| formula | symmetry | case | theory | remark | result | experimental value |
|---|---|---|---|---|---|---|
| Bi4 O11 Ta2 | P-1 | Ge_Bi defect (site 3 of 4), 1 in 8 | DFT-HSE06 | - | theoretical energy gap between occupied and unoccupied states 2.005 eV; total magnetization of the cell 1 Bohr magnetons; max. atomic spin moment m_s 0.193 Bohr magnetons | - |
| In9GaSn2 | P4/mmm | neutral Ga interstitial, 24-atom cell, from the pure elements | DFT-PBEsol | doubtful: a label or description may not fit the structure that was computed | formation enthalpy 0.3 eV | - |
| B1 Ba1 Ir2 P1 | I4mm | Al_B defect, 1 in 5 | DFT-PBEsol | - | ΔE_sub -0.3 eV | - |
| VNbO4 | C2/m | (110) surface, 11.0 Å film | DFT-PBEsol | - | E_surf 0.8 J/m2 | - |
| C2 F4 Lu1 Sc3 | Cm | - | DFT-PBEsol | - | formation enthalpy -2.5 eV/atom | - |
| Ni3Fe | P4/mmm | (110) surface, 5.2 Å film | DFT-r2SCAN | - | E_surf 2.5 J/m2 | - |
| Nb1 Sb1 Ti1 | I4mm | (100)-oriented surface, 7.0 Å film | DFT-PBEsol | - | work function φ 3.8 eV | - |
| ZnInSn | F-43m | (110) surface, 9.3 Å film | HISS | doubtful | density of electronic states g(E) within roughly 0.2 eV on either side of the Fermi level 0.388 states/eV per atom | - |
| Pb3 Sn1 Zr5 | P63/mcm | In_Sn defect, 1 in 4 | LAK | - | density of electronic states g(E) within roughly 0.4 eV on either side of the Fermi level 0.560 states/eV per atom | - |
| CuAlSTe | Cc | (010) surface, 11.9 Å film | DFT-HSE06 | - | E_surf 0.4 J/m2 | - |
| Pt2Pd4In | C2/m | (001) surface, 12.5 Å film | DFT-HSE06 | - | theoretical electronic band gap 0.0 eV | - |
| Mo2 Nb1 Ni2 Ti7 | I4mm | - | r2SCAN+rVV10 | - | cell volume per atom 15 Å³ per atom | - |
| HfZrO4 | I41md | Sb substituting for Hf, 1 in 4 | DD-r2SCANH | - | theoretical maximum gap around the Fermi energy 2.733 eV; theoretical energy gap between occupied and unoccupied states 1.709 eV; total magnetization of the cell 1 Bohr magnetons; max. atomic spin moment m_s 0.374 Bohr magnetons | - |
| O1 Sn1 | P212121 | (010)-oriented surface, 8.2 Å film | DFT-HSE06 | - | VBM depth below vacuum 5.6 eV | O1 Sn1 (P4/nmm): ionisation energy = 4.65 eV (film, p-type, measured in air, photoelectron spectroscopy in air) |
| SrNiTeO6 | P312 | neutral O vacancy, 27-atom cell | DFT-PBEsol | - | total magnetization of the cell 2 Bohr magnetons; max. atomic spin moment m_s 0.708 Bohr magnetons | - |
| Al6 Mn1 Si2 | P-62m | (10-10)-oriented surface, 5.9 Å film | PBEsol+SOC | - | density of electronic states g(E) within roughly 0.2 eV on either side of the Fermi level 0.401 states/eV per atom; max. atomic spin moment m_s 1.157 Bohr magnetons; largest absolute orbital contribution to an atom's magnetic moment 0.007 Bohr magnetons | - |
| In1 Mg5 Pt6 | Immm | - | SevenNet-l3i5 (machine-learned potential) | - | lowest zone-centre optic mode frequency (negative when imaginary) 71.35 cm^-1 | - |
| Ge2 Hf1 Zr1 | R-3m | Zr_Hf (q = 0) defect, 28-atom cell, from the pure elements | DFT (LDA) | doubtful: it includes the strain energy of another functional's geometry | formation enthalpy -0.4 eV | - |
| B1 ScS | - | Cr_Sc defect, 1 in 16 | MS-B86bl | - | density of electronic states g(E) within roughly 0.4 eV on either side of the Fermi level 0.517 states/eV per atom; spin polarization near the Fermi level 1.97 %; total magnetization of the cell 4.158 Bohr magnetons; max. atomic spin moment m_s 4.023 Bohr magnetons | - |
| As2 Ba1 Na4 | R-3m | V_Na (q = 0) defect (11-fold site), 28-atom cell | DFT-HSE06 | - | theoretical maximum gap around the Fermi energy 1.214 eV; theoretical energy gap between occupied and unoccupied states 0.000 eV | - |
| Hg1 Mg1 S2 | R-3m | (11-20)-oriented surface, 3.9 Å film | DFT-HSE06 | - | VBM depth below vacuum 6.9 eV | - |
| Mg1 Sn1 Ta1 Zn1 | P-1 | - | DFT-r2SCAN | - | density of electronic states g(E) within roughly 0.4 eV on either side of the Fermi level 0.530 states/eV per atom; G_H 54.10 GPa; Hill-averaged Young's modulus 138.5 GPa; polycrystalline Poisson's ratio ν (Hill average) 0.280; polycrystalline longitudinal elastic wave velocity v_l 4.443 km/s; S-wave velocity of the polycrystalline material 2.457 km/s | - |
| Ti3Nb3Ge2Si | P-62m | (10-10) surface, 17.7 Å film | DFT-HSE06 | - | theoretical electronic band gap 0.0 eV | - |
| Ge6 Se1 Sn2 Te7 | P1 | V_Ge (q = 0) defect (site 3 of 6), 32-atom cell | DFT (LDA) | - | theoretical maximum gap around the Fermi energy 0.384 eV; theoretical energy gap between occupied and unoccupied states 0.000 eV | - |